the cleavage of the Si–O bond in the cluster model Si(NH2)(OH)2–OSiH3 of silicon oxynitride by OH⁻ and N(CH3)4⁺ in water (3 additional explicit water molecules, 1 M preassociated etchant, alternative associative pathway, not the lowest path found) was studied in LC-ωPBE-D3(BJ)/SMD//B3LYP-D4 (remark: this method missed its lab check), where its ΔG‡ at 25 °C (maximum rise in G from the reactants or any prior minimum) equals 62.3 kJ mol⁻¹.
CH3CH(CH3)NH2 on the θ-CuAl2(101) surface terminated by Al and Cu was studied in detailed balance with unit sticking on optB88-vdW//rev-vdW-DF2 (remark: the same calculation in rev-vdW-DF2 missed its lab check on binding energies), where its log₁₀ of the desorption rate coefficient in s⁻¹ at 200 °C equals 4.9, its log₁₀ of the desorption rate coefficient in s⁻¹ at 300 °C equals 7.0 and its log₁₀ of the desorption rate coefficient in s⁻¹ at 400 °C equals 8.4.
a free-standing 6-cation-layer film of hexagonal P-3m1 La2O3 with (01-11) faces (p(2×1), on each face 1 sets of 3 O exchanged for 2 N per 55 Å² cell, hkl on a = 3.9, b = 3.9, c = 6.1 Å) was studied in one-shot HSE06 on r2SCAN+rVV10 orbitals and geometries (remark: not checked against measurements; the k-mesh can miss a band edge), where its ionization energy averaged over both surfaces equals 3.98 eV, its EA (average of both surfaces) equals 1.29 eV and its calculated band-gap energy (counting any surface states) equals 2.68 eV.
1,3-CHD/Ir(100) (1.86 nm² cell, chd: 1,3-cyclohexadiene) was studied in optB88-vdW//rev-vdW-DF2 (remark: not checked against measurements), where its average adsorption energy per adsorbate at a coverage of 0.5 nm⁻² (negative if bound) equals -2.87 eV, its average adsorption energy per adsorbate at a coverage of 1.1 nm⁻² (negative if bound) equals -2.85 eV, its average adsorption energy per adsorbate at a coverage of 1.6 nm⁻² (negative if bound) equals -2.82 eV, its average adsorption energy per adsorbate at a coverage of 2.1 nm⁻² (negative if bound) equals -2.81 eV and its average adsorption energy per adsorbate at a coverage of 2.7 nm⁻² (negative if bound) equals -2.73 eV.